orthorhombic molybdenum carbide (Mo₂C) (Pbcn), substitutional titanium on the molybdenum site (Ti_Mo), chemical potentials bounded by the elemental phases or spontaneous vacancy formation, competing compounds not considered | RPBE on r2SCAN geometries (remark: not checked against measurements) | solution energy of Ti under Mo-rich conditions, relative to bulk Ti -1.30 eV | solution energy of Ti under C-rich conditions, relative to bulk Ti -1.58 eV
Al at the coincidence interface of Ir(111) with two sheets of graphene, 1 solute atom/0.83 nm², supercell matching 13:16 surface cells, rotation θ = 13.9°, ε(graphene) = -0.5%, -0.5% | RPBE+D4 (remark: not checked against measurements; an idealized interface, with no sites tried inside the graphene) | minimum segregation energy over all sites, relative to a substitutional site in bulk Ir (negative if bound) -0.48 eV
PH3 adsorbed on bare α-Al2O3(1-102), coverage 0.82 per nm², intact | rev-vdW-DF2//r2SCAN+rVV10 (remark: not checked against measurements) | adsorption energy (negative if bound) -0.81 eV
MeCp-precovered Ru(0001) (1.9 ligands/nm²) with adsorbed COOH, A = 1.59 nm² | optB88-vdW//rev-vdW-DF2 (remark: the same calculation in rev-vdW-DF2 missed its lab check on clean surfaces; the clean surface's cell may differ in width) | coverage-induced change in adsorption energy from the clean surface (positive if weaker) -0.18 eV
pristine Ta(110), ordered monolayer of the phosphonic acid C11H26NO3P (R-PO(OH)2 → RPO3H* + ½ H2, R = 11-aminoundecyl), 2-molecule cell, 5.21 molecules/nm² | BEEF-vdW on rev-vdW-DF2 geometries (remark: this kind of calculation missed its lab check; such changes were mostly too negative) | work-function modification Δϕ due to the coating -2.93 eV
amorphous mixed oxide of indium, gallium and zinc in the atomic proportions 3:2:1, O atom (neighbours Ga at 1.82 Å (which has 4 O), Zn at 2.05 Å (4 O), Zn at 2.12 Å (5 O), In at 2.18 Å (5 O); 2.57 Å from the defect) at an O vacancy (charge 0; the missing O was bonded to 2 In and 1 Ga; nearest metals In at 1.7 Å, In at 1.8 Å, Ga at 2.4 Å, In at 3.0 Å and Ga at 3.4 Å), spectrum broadened by 1 eV, photon energies calibrated using the experimental ZnO peak | r2SCAN with half a core hole (remark: such values missed their lab check; a learned potential made the glass) | oxygen K-edge photoabsorption onset (defined by σ reaching 0.25 Mb) 531.94 eV | O K-edge XAS centroid (528–548 eV) 538.84 eV | O K-edge NEXAFS peak position (1st of 2) 537.7 eV | energy of the 2nd of 2 peaks in the O K-edge XANES 545.2 eV
amorphous indium gallium oxide with an atomic In:Ga ratio of 1:2, Ga atom (with a share of the trapped electrons; neighbours O at 1.87, 1.97 and 1.99 Å; nearest metal Ga at 2.67 Å; 1.71 Å from the defect) at an O vacancy (charge 0; the missing O was bonded to 3 Ga; nearest metals Ga at 1.6 Å, Ga at 1.7 Å, Ga at 2.3 Å, Ga at 2.9 Å and Ga at 3.1 Å) | r2SCAN ΔSCF (remark: not checked against measurements; a learned potential made the glass) | Ga 2p core-level shift (CLS) from the mean Ga binding energy in the pristine film -0.29 eV
the third transition state in the aqueous cleavage of the Si-N bond of SiF3-NHSi(CH3)3 (a cluster model of SiCN) by water (helped by H3PO4), 3 further explicit waters, etchant at 1 mol/L, associative path; at this point: Si-O forms | ωB97M-V/SMD//B3LYP-D4 | Wiberg bond index (WBI) for the Si-N bond to the departing group 0.50 | charge of the central Si in Knizia's intrinsic atomic orbital scheme 2.00 e | intrinsic atomic orbital (IAO) charge of the departing nitrogen -0.93 e | Wiberg bond index of the forming Si–O bond 0.05
amorphous HfSiO₄ network, reaction Si-O + HBr → Si-Br + H-O of one molecule with one Si-O bond, one typical bond, r = 1.62 Å, θ(Si–O–Si) = 138°, nearest neighbors of attacked Si: 4 O, of leaving O: 2 Si | r2SCAN+rVV10 (remark: a learned potential made the glass) | ΔE_ZPE (free gas + empty glass → pre-reactive complex) 0.07 eV
clean (100)-oriented TiN surface, I atom (in I3Si; bonded to Si) of reacted SiI4 (split into I3Si (on Ti) and I (on Ti)), coverage 0.86 × 10¹⁴ cm⁻² | r2SCAN+rVV10 (remark: other products may be lower) | interatomic distance between bonded I and Si atoms 2.48 angstrom | height h above the top non-H atom of the adsorbate-free slab 4.4 angstrom
a-SiO₂ functionalized with OH at 4.1 groups/nm², C atom (in C2H8NSi; bonded to 3 H and C) of the adsorbed product of the step O-SiH2(NEt2)* → O-SiH2(NHEt)* + CH2=CH2 (earlier: SiH2(NEt2)2 binds at O-H and loses NEt2 as HNEt2), coverage 0.69 × 10¹⁴ cm⁻² | HSE06 ΔSCF on r2SCAN+rVV10 geometries (remark: not checked against measurements; one small patch, and a learned potential made the glass; the surface is metastable, as it has a lower form; the product may have lower forms) | C 1s binding energy shift vs. C bonded to 3 H and C in gas-phase BDEAS -0.06 eV
hydroxylated anatase TiO2(001), with 4.7 terminal OH per nm², C atom (in C11H18OTi; bonded to 3 C and Ti; one of 5 alike) of the adsorbed product of the step O-H* + O-Ti(C5Me5)(OMe)2* → (O)2Ti(C5Me5)(OMe)* + MeOH (earlier: Ti(C5Me5)(OMe)3 binds at O-H and loses OMe as MeOH), coverage 0.78 per nm² | PBEsol ΔSCF on r2SCAN+rVV10 geometries (remark: its lab check passed, but had no case like this; the real surface's full reconstruction is left out; the product may have lower forms) | EB(C 1s) (adsorbate-free surface E_vac = 0, calibrated to one experimental line) 289.93 eV
amorphous indium zinc oxide with an atomic In:Zn ratio of 5:1, O atom (bonded to 3 In; 3.26 Å from the defect) at an O vacancy holding one H (charge +1; as H on metal; the missing O was bonded to 3 In; nearest metals In at 2.0 Å, In at 2.3 Å, In at 2.3 Å, Zn at 3.0 Å and In at 3.4 Å) | LAK on r2SCAN geometries (remark: such values missed their lab check; a learned potential made the glass) | oxygen-17 quadrupolar coupling C_Q 4.22 MHz
monoclinic HfO₂, substitutional vanadium on the hafnium site, charge +2, spin 1/2, about C1 symmetry, nucleus: Hf with 7 O at 2.02 to 2.21 Å, 2.19 Å from the atom with the most spin | r2SCAN on HSE06 geometries (remark: a lower, rearranged state exists) | ∫(ρ↑ − ρ↓) dV over the atom's Voronoi cell -0.011 electrons
bare monoclinic ZrO₂(001) slab, etch step *Zr + *OH + HCl(g) → *Zr-Cl + H2O(g) (HCl turning OH into H2O; once the site has reacted with 1 HCl), in-plane cell area of 1.07 nm² | RPBE//r2SCAN+rVV10 (remark: not checked against measurements; the reference surface relaxed to a lower form; the surface is metastable, as it has a lower form) | reactant adsorption energy (negative if bound) -0.01 eV | energy of the separated products relative to the separated reactants -0.11 eV | energy change on forming the adsorbed products from the separated reactants 0.23 eV
cubic ordered Ga₀.₂₅Al₀.₇₅P (P4̄3m), substitutional manganese on the aluminum site (Mn_Al), atomically ordered alloy | HSE06 (remark: this method missed its lab check on levels) | zero-phonon energy for electron capture at a centre of charge 0 1.79 eV | Franck-Condon shift dFC for capture of an electron by a center of charge 0 0.23 eV | average phonon energy for electron capture in charge state 0 36 meV | lower limit on the Huang–Rhys factor for electron capture by a center of charge 0 6.4 | classical ΔEb for nonradiative electron capture at charge 0 2.63 eV | vertical emission energy for radiative electron capture by the 0 state 1.56 eV